Relaxed structures from a DFT study of interstitial Zn at the Ga core of the perfect 60° dislocation in GaAs (F-43m)

They can include metastable forms and reference structures, such as a clean host or a free molecule. Learned potentials proposed many of the starting structures, and made any amorphous part.

The defect in the dipole's cell (As288Ga288Zn), relaxed in r2SCAN:
577
Lattice="18.9511 -19.7375 -0.8986 22.6495 19.7375 0.508 0 0 16.0337" pbc="T T T"
As 24.807 -0.429 -0.215
As 23.005 -3.707 0.013
Ga 18.329 -2.88 -0.001
Ga 25.306 -2.864 0.012
Ga 23.175 -6.17 0.14
As 16.095 -3.756 0.085
As 20.656 -16.856 0.202
Ga 23.034 -16.022 0.202
As 23.193 -13.555 0.233
Ga 25.556 -12.762 0.25
As 25.607 -10.27 0.23
Ga 20.926 -9.451 0.221
As 20.87 -6.991 0.162
As 27.956 -6.912 0.205
Ga 16.264 -6.197 0.222
As 30.339 -3.42 0.184
Ga 16.136 -16.032 0.258
As 16.279 -13.58 0.321
Ga 18.583 -12.739 0.262
As 18.623 -10.285 0.264
Ga 27.952 -9.433 0.269
Ga 30.297 -5.979 0.265
Ga 14.066 -9.484 0.383
As 14.009 -7.062 0.388
Ga 11.644 -3.022 0.414
As 11.137 -0.648 0.386
As 11.782 -10.293 0.509
Ga 32.902 -2.752 0.464
Ga 9.473 -6.373 0.619
As 33.65 -0.361 0.629
As 40.459 -0.436 0.641
Ga 36.024 0.439 0.64
As 7.16 -7.053 0.724
As 9.47 -3.99 0.743
As 36.477 2.87 0.825
Ga 5.174 -2.856 0.873
Ga 1.223 0.445 1.036
Ga 32.126 3.974 1.001
Ga 34.441 7.039 0.958
As 5.716 -0.44 1.07
Ga 8.139 0.33 1.065
As 8.824 2.745 1.137
As 32.126 6.361 1.064
As 29.895 3.118 1.217
Ga 29.811 10.276 1.165
Ga 11.355 3.452 1.266
As 11.313 6.005 1.251
Ga 13.648 6.927 1.329
Ga 27.556 7.072 1.253
As 13.655 9.451 1.275
As 27.519 9.493 1.262
Ga 16.002 10.271 1.347
As 16.067 12.759 1.345
Ga 25.332 13.59 1.339
Ga 25.444 3.741 1.437
As 18.4 6.153 1.411
As 25.307 6.187 1.364
Ga 20.706 6.983 1.41
As 20.666 9.444 1.378
Ga 22.971 10.282 1.354
As 23.028 12.739 1.378
Ga 18.429 13.554 1.389
As 18.641 16.017 1.439
As 25.507 16.042 1.416
As 14.441 -0.545 1.545
As 16.246 2.836 1.466
As 23.205 2.863 1.517
Ga 18.548 3.687 1.498
Ga 21.015 16.867 1.454
Ga 16.668 0.386 1.672
Ga 23.603 0.423 1.748
As 21.35 -0.44 1.756
As 28.262 -0.332 1.796
Ga 30.356 0.828 1.873
As 19.511 -3.718 2.025
Ga 21.784 -2.88 1.988
As 26.577 -3.654 2.065
Ga 14.929 -2.931 2.072
Ga 28.9 -2.744 2.078
As 17.216 -16.877 2.249
Ga 19.55 -16.019 2.216
Ga 22.043 -12.732 2.238
As 22.092 -10.266 2.227
Ga 24.421 -9.45 2.224
As 17.416 -7.017 2.226
As 24.384 -6.975 2.161
Ga 19.693 -6.172 2.159
Ga 26.708 -6.131 2.182
As 19.714 -13.561 2.258
Ga 15.179 -12.735 2.34
As 29.116 -10.311 2.294
Ga 17.48 -9.463 2.273
As 31.48 -6.873 2.299
As 15.195 -10.301 2.372
Ga 12.868 -6.269 2.41
Ga 33.864 -6.128 2.448
As 12.748 -3.856 2.398
Ga 10.635 -9.526 2.537
As 34.049 -3.644 2.474
As 10.611 -7.127 2.596
Ga 36.49 -2.862 2.55
Ga 32.734 0.712 2.612
As 37.04 -0.439 2.65
Ga 39.405 0.425 2.659
Ga 6.073 -6.209 2.752
Ga 8.462 -3.096 2.789
As 6.16 -3.777 2.852
Ga 35.461 3.776 2.852
As 35.536 6.2 2.938
As 2.285 -0.413 3.039
As 33.158 3.083 2.973
As 9.051 -0.729 3.092
Ga 4.66 0.438 3.072
As 5.211 2.866 3.103
Ga 7.657 3.622 3.136
Ga 30.982 7.111 3.094
As 30.961 9.513 3.147
Ga 28.755 3.909 3.239
As 7.761 6.116 3.161
As 28.702 6.317 3.246
Ga 10.139 6.894 3.234
As 12.665 2.705 3.309
Ga 12.485 10.323 3.259
Ga 26.391 10.305 3.282
As 26.424 12.741 3.327
Ga 13.144 0.233 3.427
As 26.589 2.911 3.449
Ga 14.983 3.637 3.427
As 14.875 6.125 3.357
As 21.877 6.16 3.419
Ga 17.203 6.966 3.401
Ga 24.156 7.008 3.371
As 17.178 9.444 3.361
As 24.109 9.457 3.351
Ga 19.508 10.263 3.381
As 19.574 12.729 3.393
Ga 21.903 13.565 3.391
Ga 24.441 16.892 3.435
As 19.758 2.858 3.528
Ga 22.032 3.704 3.505
As 22.105 16.024 3.452
As 17.889 -0.447 3.723
Ga 20.146 0.411 3.72
As 24.802 -0.425 3.792
Ga 27.032 0.492 3.782
As 23.002 -3.709 4.022
Ga 18.329 -2.882 4.008
Ga 25.3 -2.858 4.031
Zn 30.83 -0.715 3.989
Ga 23.174 -6.17 4.15
As 16.094 -3.758 4.094
As 20.655 -16.857 4.213
Ga 23.033 -16.023 4.212
As 23.193 -13.556 4.242
As 25.605 -10.27 4.239
Ga 20.926 -9.452 4.229
As 20.869 -6.992 4.171
As 27.949 -6.907 4.217
Ga 16.262 -6.199 4.23
As 30.329 -3.339 4.184
Ga 16.138 -16.027 4.267
As 16.28 -13.577 4.33
Ga 25.556 -12.763 4.259
Ga 18.583 -12.738 4.27
As 18.622 -10.284 4.273
Ga 27.952 -9.435 4.28
Ga 30.301 -6.008 4.28
Ga 14.063 -9.488 4.391
As 14.007 -7.065 4.396
Ga 11.645 -3.022 4.423
As 11.138 -0.647 4.393
As 11.779 -10.3 4.516
Ga 33.028 -2.713 4.498
Ga 9.473 -6.372 4.627
As 7.16 -7.051 4.732
As 40.455 -0.436 4.663
As 33.597 -0.276 4.695
Ga 36.012 0.456 4.661
As 9.471 -3.989 4.75
As 36.479 2.878 4.836
Ga 5.174 -2.856 4.881
Ga 32.106 3.944 5.029
Ga 34.434 7.03 4.965
As 5.716 -0.44 5.079
Ga 8.14 0.33 5.074
Ga 1.22 0.444 5.051
As 8.825 2.745 5.145
As 32.121 6.338 5.067
As 29.879 3.085 5.199
Ga 29.811 10.279 5.173
Ga 11.356 3.451 5.274
As 11.314 6.005 5.259
Ga 13.648 6.925 5.337
Ga 27.552 7.083 5.266
As 13.655 9.451 5.284
As 27.517 9.501 5.274
Ga 25.332 13.589 5.348
Ga 25.432 3.744 5.44
As 18.401 6.153 5.42
As 25.305 6.191 5.373
Ga 20.707 6.982 5.418
As 20.667 9.444 5.386
Ga 16.002 10.27 5.357
Ga 22.972 10.282 5.362
As 23.028 12.739 5.387
As 16.069 12.759 5.358
Ga 18.431 13.556 5.401
As 25.507 16.041 5.424
As 16.247 2.835 5.475
As 23.197 2.863 5.527
Ga 18.548 3.686 5.506
As 18.636 16.02 5.458
Ga 21.011 16.867 5.468
As 14.441 -0.546 5.553
Ga 16.668 0.385 5.68
As 21.345 -0.441 5.766
Ga 23.598 0.423 5.756
Ga 30.253 0.775 5.848
As 28.146 -0.329 5.899
As 19.51 -3.719 6.034
Ga 21.783 -2.881 5.998
As 26.579 -3.659 6.076
Ga 14.929 -2.932 6.08
Ga 28.897 -2.717 6.14
Ga 19.545 -16.021 6.225
Ga 22.041 -12.733 6.247
As 22.09 -10.269 6.236
Ga 24.419 -9.453 6.233
As 17.415 -7.017 6.235
As 24.38 -6.979 6.17
Ga 19.692 -6.173 6.167
Ga 26.702 -6.133 6.201
As 17.209 -16.879 6.26
As 19.712 -13.563 6.267
Ga 15.176 -12.735 6.349
As 29.116 -10.312 6.303
Ga 17.479 -9.463 6.282
As 31.477 -6.874 6.322
As 15.195 -10.3 6.38
Ga 12.867 -6.27 6.418
As 12.748 -3.857 6.405
Ga 10.635 -9.528 6.544
Ga 33.86 -6.124 6.455
As 34.042 -3.639 6.532
As 10.611 -7.129 6.603
Ga 36.481 -2.858 6.573
As 37.007 -0.432 6.677
Ga 39.383 0.424 6.675
Ga 6.074 -6.209 6.761
Ga 8.463 -3.096 6.797
Ga 32.503 0.712 6.754
As 6.161 -3.777 6.86
Ga 35.451 3.777 6.862
As 35.535 6.201 6.946
As 33.162 3.061 6.985
As 9.052 -0.729 7.1
As 2.285 -0.415 7.05
Ga 4.661 0.437 7.082
As 5.211 2.866 7.113
Ga 7.657 3.622 7.144
Ga 30.983 7.105 7.096
Ga 28.751 3.896 7.2
As 7.761 6.115 7.17
As 28.703 6.307 7.249
Ga 10.139 6.893 7.242
As 30.961 9.509 7.152
As 12.665 2.705 7.317
Ga 12.485 10.323 7.267
Ga 26.391 10.308 7.294
As 26.425 12.743 7.337
Ga 13.144 0.233 7.435
Ga 14.984 3.637 7.435
As 14.875 6.125 7.365
As 21.876 6.161 7.429
Ga 17.203 6.966 7.41
Ga 24.154 7.01 7.379
As 17.178 9.444 7.371
As 24.109 9.458 7.36
Ga 19.508 10.263 7.39
As 19.574 12.729 7.404
Ga 21.904 13.565 7.401
Ga 24.441 16.891 7.445
As 19.756 2.859 7.538
As 26.574 2.932 7.463
Ga 22.029 3.705 7.516
As 22.105 16.023 7.463
As 17.889 -0.446 7.733
Ga 20.146 0.412 7.731
As 24.752 -0.433 7.828
Ga 26.948 0.519 7.813
As 23 -3.711 8.033
Ga 18.329 -2.881 8.017
Ga 25.301 -2.862 8.039
As 16.095 -3.757 8.103
As 20.653 -16.857 8.222
Ga 23.032 -16.023 8.22
As 25.606 -10.272 8.247
Ga 20.923 -9.454 8.238
As 20.867 -6.994 8.18
As 27.954 -6.913 8.224
Ga 16.264 -6.197 8.239
Ga 23.171 -6.173 8.159
As 30.325 -3.417 8.195
Ga 16.124 -16.036 8.276
As 16.274 -13.583 8.338
As 23.191 -13.556 8.251
Ga 25.555 -12.763 8.268
Ga 18.578 -12.742 8.278
As 18.62 -10.287 8.281
Ga 27.951 -9.433 8.289
Ga 30.291 -5.972 8.291
Ga 14.066 -9.484 8.4
As 14.009 -7.062 8.405
Ga 11.645 -3.022 8.431
As 11.139 -0.648 8.401
As 11.783 -10.293 8.525
Ga 32.872 -2.721 8.507
Ga 9.474 -6.373 8.635
As 7.161 -7.053 8.74
As 40.445 -0.436 8.673
As 33.521 -0.312 8.699
Ga 35.928 0.443 8.682
As 9.471 -3.99 8.758
As 36.463 2.866 8.844
Ga 5.176 -2.857 8.89
Ga 32.131 3.966 9.019
Ga 34.44 7.039 8.972
As 5.72 -0.441 9.086
Ga 8.142 0.33 9.082
Ga 1.214 0.444 9.059
As 32.128 6.355 9.074
As 8.826 2.744 9.154
As 29.887 3.139 9.192
Ga 29.812 10.276 9.18
Ga 11.356 3.451 9.283
As 11.314 6.005 9.268
Ga 13.648 6.926 9.345
Ga 27.556 7.076 9.271
As 13.655 9.45 9.293
As 27.519 9.495 9.282
As 18.4 6.153 9.429
As 25.303 6.199 9.386
Ga 20.706 6.983 9.427
As 20.667 9.444 9.395
Ga 16.001 10.273 9.365
Ga 22.972 10.282 9.371
As 23.029 12.738 9.395
As 16.065 12.762 9.367
Ga 18.427 13.557 9.41
Ga 25.333 13.588 9.358
As 25.509 16.04 9.433
As 16.246 2.836 9.484
As 23.196 2.866 9.541
Ga 18.547 3.687 9.517
Ga 25.428 3.758 9.453
As 18.635 16.02 9.472
Ga 21.009 16.866 9.478
As 14.441 -0.545 9.562
Ga 16.667 0.386 9.69
As 21.331 -0.442 9.788
As 28.251 -0.346 9.812
Ga 23.577 0.425 9.785
As 19.51 -3.719 10.044
Ga 21.783 -2.881 10.008
Ga 30.262 0.905 10.009
As 26.594 -3.65 10.082
Ga 14.929 -2.931 10.089
Ga 28.937 -2.755 10.133
Ga 19.542 -16.021 10.233
As 22.091 -10.267 10.244
Ga 24.42 -9.451 10.241
As 17.416 -7.017 10.244
As 24.384 -6.975 10.178
Ga 19.692 -6.173 10.176
Ga 26.709 -6.129 10.203
As 17.205 -16.882 10.267
As 19.71 -13.563 10.275
Ga 22.04 -12.733 10.255
As 29.116 -10.313 10.311
Ga 17.48 -9.462 10.291
As 31.472 -6.879 10.321
Ga 15.178 -12.733 10.357
As 15.196 -10.299 10.389
Ga 12.868 -6.269 10.427
As 12.748 -3.856 10.415
Ga 33.851 -6.118 10.464
As 34.015 -3.634 10.51
Ga 10.637 -9.525 10.553
As 10.612 -7.127 10.612
Ga 36.455 -2.859 10.575
As 36.981 -0.431 10.68
Ga 39.365 0.422 10.682
Ga 32.56 0.716 10.742
Ga 6.075 -6.21 10.769
Ga 8.463 -3.097 10.805
As 6.162 -3.779 10.868
Ga 35.456 3.783 10.868
As 33.167 3.072 10.988
As 35.536 6.206 10.954
As 9.053 -0.729 11.108
As 2.291 -0.416 11.053
Ga 4.664 0.437 11.087
As 5.212 2.866 11.12
Ga 30.993 7.111 11.105
Ga 7.657 3.622 11.152
Ga 28.757 3.91 11.216
As 7.761 6.115 11.178
As 30.963 9.513 11.162
As 12.664 2.705 11.326
As 28.711 6.316 11.262
Ga 10.139 6.893 11.251
Ga 12.484 10.326 11.275
Ga 26.393 10.304 11.302
As 26.426 12.74 11.345
Ga 13.143 0.234 11.444
Ga 14.982 3.637 11.444
As 14.874 6.125 11.374
As 21.875 6.163 11.439
Ga 17.202 6.966 11.418
Ga 24.153 7.013 11.392
As 17.178 9.443 11.377
As 24.109 9.461 11.371
Ga 19.507 10.262 11.398
As 19.574 12.727 11.41
Ga 21.904 13.563 11.408
As 19.756 2.86 11.549
As 26.59 2.923 11.459
Ga 22.029 3.708 11.526
As 22.108 16.02 11.469
Ga 24.443 16.89 11.452
As 17.881 -0.447 11.746
Ga 20.136 0.413 11.747
As 24.816 -0.424 11.815
Ga 27.04 0.51 11.767
As 23.009 -3.705 12.04
Ga 18.328 -2.88 12.026
Ga 25.313 -2.861 12.043
As 16.094 -3.757 12.111
As 20.655 -16.857 12.227
Ga 23.033 -16.023 12.227
Ga 20.926 -9.451 12.246
As 20.87 -6.991 12.188
As 27.954 -6.914 12.231
Ga 16.263 -6.197 12.248
Ga 23.176 -6.168 12.166
As 30.331 -3.426 12.208
Ga 16.126 -16.035 12.285
As 16.275 -13.582 12.347
As 23.192 -13.556 12.258
Ga 25.555 -12.763 12.275
Ga 18.58 -12.741 12.287
As 18.622 -10.285 12.289
As 25.606 -10.271 12.255
Ga 27.951 -9.434 12.295
Ga 30.296 -5.982 12.294
Ga 14.066 -9.484 12.408
As 14.008 -7.063 12.413
Ga 11.645 -3.022 12.44
As 11.139 -0.647 12.41
As 11.782 -10.294 12.534
Ga 32.875 -2.734 12.505
Ga 9.473 -6.373 12.644
As 7.161 -7.052 12.749
As 40.459 -0.44 12.664
As 33.501 -0.312 12.716
Ga 35.922 0.447 12.694
As 9.471 -3.99 12.768
Ga 5.176 -2.857 12.898
As 36.462 2.869 12.853
Ga 32.137 3.96 13.027
Ga 34.441 7.038 12.981
As 5.719 -0.441 13.094
Ga 8.142 0.329 13.09
Ga 1.223 0.444 13.059
As 32.129 6.35 13.084
As 8.825 2.744 13.162
As 29.903 3.101 13.198
Ga 29.812 10.278 13.189
Ga 11.355 3.451 13.291
As 11.313 6.005 13.276
Ga 27.559 7.073 13.284
As 13.654 9.449 13.3
As 27.52 9.494 13.292
As 18.399 6.154 13.438
As 25.308 6.191 13.391
Ga 13.647 6.926 13.353
Ga 20.705 6.983 13.437
As 20.667 9.444 13.404
Ga 16 10.27 13.371
Ga 22.971 10.283 13.381
As 23.028 12.739 13.404
As 16.065 12.757 13.369
Ga 18.426 13.554 13.414
Ga 25.333 13.589 13.365
As 25.51 16.04 13.44
As 16.245 2.836 13.493
As 23.205 2.865 13.545
Ga 18.546 3.688 13.526
Ga 25.442 3.747 13.458
As 18.632 16.017 13.466
Ga 21.008 16.864 13.48
As 14.437 -0.546 13.572
Ga 16.662 0.387 13.701
As 21.353 -0.438 13.784
As 28.27 -0.349 13.825
Ga 23.608 0.425 13.772
Ga 21.785 -2.879 14.013
As 19.512 -3.716 14.051
As 26.599 -3.65 14.09
Ga 14.928 -2.931 14.097
Ga 28.944 -2.761 14.143
Ga 30.277 0.893 14.122
Ga 19.547 -16.019 14.24
Ga 24.422 -9.449 14.249
As 24.386 -6.973 14.186
Ga 19.694 -6.171 14.184
Ga 26.711 -6.129 14.21
As 17.212 -16.879 14.272
As 19.713 -13.562 14.283
Ga 22.042 -12.731 14.263
As 22.093 -10.266 14.252
As 29.116 -10.313 14.318
Ga 17.481 -9.461 14.299
As 17.417 -7.015 14.252
As 31.474 -6.881 14.328
Ga 15.18 -12.731 14.366
As 15.198 -10.297 14.397
Ga 12.868 -6.269 14.435
As 12.747 -3.857 14.423
Ga 33.856 -6.128 14.466
As 34.028 -3.647 14.503
Ga 10.636 -9.526 14.562
As 10.611 -7.128 14.621
Ga 36.47 -2.866 14.576
As 37.031 -0.442 14.656
Ga 39.399 0.423 14.672
Ga 6.074 -6.209 14.778
Ga 8.462 -3.096 14.814
Ga 32.603 0.725 14.784
As 6.161 -3.778 14.878
Ga 35.464 3.788 14.88
As 33.172 3.085 15.005
As 35.539 6.209 14.965
As 9.051 -0.729 15.118
As 2.289 -0.415 15.06
Ga 4.663 0.437 15.095
As 5.212 2.866 15.128
Ga 30.992 7.11 15.113
Ga 7.657 3.622 15.16
Ga 28.773 3.887 15.232
As 7.761 6.115 15.186
As 30.962 9.512 15.17
As 12.664 2.706 15.335
As 28.717 6.299 15.269
Ga 10.138 6.893 15.259
Ga 12.484 10.324 15.282
Ga 26.391 10.307 15.309
As 14.874 6.126 15.382
As 21.877 6.161 15.445
Ga 17.201 6.967 15.427
Ga 24.156 7.007 15.398
As 17.177 9.444 15.386
As 24.109 9.457 15.378
Ga 19.507 10.263 15.406
As 19.573 12.728 15.417
As 26.425 12.742 15.353
Ga 21.903 13.565 15.416
Ga 13.141 0.234 15.454
As 26.596 2.918 15.469
Ga 14.981 3.638 15.453
Ga 22.033 3.705 15.532
As 22.107 16.022 15.475
Ga 24.442 16.891 15.458
As 19.759 2.86 15.554
As 17.89 -0.446 15.749
Ga 20.148 0.412 15.746
Ga 27.025 0.503 15.771
